DFT results

Within DFT-PBEsol, HfTiVN3 (P3m1) (+0.8% biaxial strain in the (0001) plane) (remark: without LO-TO splitting) is found to have a highest phonon wavenumber at q = 0 (without LO–TO splitting) of 584 1/cm.
Within DFT-PBEsol, Zr6MoTi2N3 (C2/m, no. 12) is found to have an atomic volume of 16.4 Å³/atom.
Al2GaIr (Cmcm, no. 63) was studied in DFT-HSE06, where its atomic volume equals 15.2 Å³/atom.
Ta2AlSn3 (Fmm2) was studied in r2SCAN-L, where its formation energy per atom equals 0.11 eV atom⁻¹.
Within OFR2, SnHf2Mg (P4/mmm, no. 123) is found to have an atomic volume of 20.7 Å³/atom.
Within sX-LDA, Mg2Si (Fm-3m) is found to have a theoretical electronic band gap of 0.29 eV. Experiment gives it a band gap of 0.77 eV (antifluorite, 0 K).
Ga2Al2BAs5 (R3m) was studied in DFT-PBEsol (remark: doubtful: the gap is so narrow that the bands may be crossed or inverted), where its theoretical electronic band gap equals 0.14 eV.
GaCuPdMg (F-43m, no. 216) was studied in GAM, where its theoretical electronic band gap equals 0.00 eV.